Simulation summary

According to r2SCAN, BaZn(SeO4)2 (R-3) has a bulk modulus of 54 GPa. At the r2SCAN level, Ra2CdPoO6 (Fm-3m) shows a volume of 16.1 Å³ per atom. According to r2SCAN, Cu5Au2Zn4 (C2/m) has an elastic constant (C11) of 192 GPa, an elastic constant (C12) of 130 GPa, an elastic constant (C13) of 97.0 GPa, an elastic constant (C22) of 157 GPa, an elastic constant (C23) of 131 GPa and an elastic constant (C33) of 196 GPa. At the r2SCAN level, Pu3PN3 (R-3, no. 148) shows an electrons per atom (filled shells, N 2p) of 3.7 and a band centre from the valence band top (filled shells, N 2p) of -3.07 eV. According to r2SCAN+U, Ce3EuO4Cl4 (Pmm2, no. 25) has a magnetisation of 0.47 T and a spin polarisation at Fermi level of 100 %. At the r2SCAN+rVV10 level, Zr4GeTe4 (C2/m) shows a field gradient Vzz (Ge) of 2.02 ×10²¹ V/m², a field gradient's asymmetry (Ge) of 0.58, a quadrupole coupling size (Ge) of 9.56 MHz and a highest NQR line (Ge) of 1.55 MHz. At the r2SCAN level, RuCuZnGa (F-43m, no. 216) shows an interband ε2 (0.5 eV) of 26, an interband ε2 (0.75 eV) of 28, an interband ε2 (1 eV) of 21, an interband ε2 (1.25 eV) of 17, an interband ε2 (1.5 eV) of 17 and an interband ε2 (2 eV) of 12. According to r2SCAN, BaCu2As2 (P4/nmm, no. 129) has a mean interband ε2 from 800 to 2500 nm of 17. At the r2SCAN level, ThNi2Al3 (P6/mmm, no. 191) shows a bulk modulus of 132 GPa. According to r2SCAN+rVV10, La3GeTe2 (Immm, no. 71) has a states at the Fermi level of 0.36 per eV per atom. At the r2SCAN level, ErMg (Pm-3m) shows a bulk modulus of 46 GPa. At the r2SCAN level, TmSc2Cu (Pnma) shows a quadrupole coupling size (Cu) of 18.1 MHz and a highest NQR line (Cu) of 9.12 MHz. According to r2SCAN+rVV10, C6H10N8S2 (C2/c, no. 15) has a mean Bader charge (C) of 0.35 e, a mean Bader charge (H) of 0.10 e, a mean Bader charge (N) of -0.44 e and a mean Bader charge (S) of 0.21 e. According to r2SCAN, K2ThMo3O12 (C2/c, no. 15) has a gap slope with pressure of -16.8 meV/GPa, a calculated gap slope with log volume of 0.64 eV, a calculated least direct gap slope with log volume of 0.66 eV and a hydrostatic bulk modulus of 38.2 GPa. According to r2SCAN+rVV10 shifted to the HSE06 gap, Rb2PaBr2Cl4 (I4/mmm, no. 139) has an onset of direct absorption at 1 per μm of 4.48 eV, a calculated onset above band gap of 1.13 eV, an onset of direct absorption at 10 per μm of 6.61 eV, a direct absorption at 589 nm of 0.00 per μm and an efficiency of an ideal solar cell 0.5 μm thick by direct absorption of 0.0 %. According to r2SCAN+U, Fe6O7F5 (P1, no. 1) has an electrons per atom (filled shells, Fe 3d) of 5.6, a band centre from the valence band top (filled shells, Fe 3d) of -5.68 eV, an electrons per atom (filled shells, O 2p) of 5.1, a band centre from the valence band top (filled shells, O 2p) of -2.49 eV, an electrons per atom (filled shells, F 2p) of 5.7 and a band centre from the valence band top (filled shells, F 2p) of -4.72 eV. At the r2SCAN level, K2Li3GaO4 (P21/c, no. 14) shows a calculated band gap of 4.36 eV. According to r2SCAN, Sc6FeIn2 (P-62m, no. 189) has a mean interband ε2 from 800 to 2500 nm of 32. At the r2SCAN+rVV10 level, RbZnPuSe3 (Cmcm, no. 63) shows a calculated least direct gap of 0.71 eV and a calculated band gap with spin-orbit coupling of 0.50 eV. At the r2SCAN level, Y2CuSb (Amm2, no. 38) shows a states at the Fermi level of 0.47 per eV per atom. According to r2SCAN, Zr3Cu3C (Fd-3m, no. 227) has a mean Bader basin volume (Zr) of 14.5 Å³, a mean Bader basin volume (Cu) of 16.2 Å³ and a mean Bader basin volume (C) of 14.4 Å³. At the r2SCAN level, LaAu5 (F-43m, no. 216) shows a shear modulus of 18.2 GPa, a Young's modulus of 51.9 GPa, a Poisson ratio of 0.43, a density of 15.3 g/cm³, a hydrostatic bulk modulus of 121 GPa and a universal anisotropy index of 0.06. According to r2SCAN+rVV10, Pb4AtBr7 (P3m1) has a nearest neighbours (Pb–Br) of 3.04 Å and a nearest neighbours (Pb–At) of 3.29 Å. According to r2SCAN+rVV10, C10H12N4O3 (P21, no. 4) has a mean Bader charge (C) of 0.58 e, a mean Bader charge (H) of 0.16 e, a mean Bader charge (O) of -1.17 e and a mean Bader charge (N) of -1.05 e. According to r2SCAN, RbZnRhF6 (Imma, no. 74) has a distance to the next valence band of 0.00 eV. According to r2SCAN, magnesium carbodiimide (I-42d, no. 122) has an energy above hull of 94 meV/atom, a cohesive energy of 5.39 eV/atom and a density of 1.94 g/cm³. At the HSE06 level, Ho4RuBr5 (P42/nnm, no. 134) (remark: 4f levels left out) shows a calculated band gap of 0.75 eV. According to HSE06, BaCuRuO5 (P-1) has a calculated least direct gap of 0.98 eV. According to r2SCAN shifted to the HSE06 gap, Cs(NH3)NH2 (Pnma, no. 62) has a refractive index at long wavelengths of 1.64, an electronic permittivity of 2.69, a refractive index at 589 nm of 1.66, a birefringence at long wavelengths of 0.044, a birefringence at 589 nm of 0.057 and a Abbe number of 36. According to r2SCAN+U, LiYMo3O8 (P3m1, no. 156) has a field gradient Vzz (Mo) of -14.8 ×10²¹ V/m², a field gradient's asymmetry (Mo) of 0.24, a quadrupole coupling size (Mo) of 7.88 MHz and a highest NQR line (Mo) of 2.34 MHz. At the r2SCAN level, K3TlF4 (I4/mmm) shows a distance to the next valence band of 2.35 eV. At the r2SCAN level, Sc3Au4Al2 (C2/m) shows a plasma frequency of 4.12 eV, a rms Fermi velocity of 5.18 ×10⁵ m/s, a resistivity times mean free path of 15.9 ×10⁻¹⁶ Ω m², a lowest plasma frequency of 3.13 eV, a highest plasma frequency of 4.79 eV and a resistivity times mean free path along best axis of 11.8 ×10⁻¹⁶ Ω m².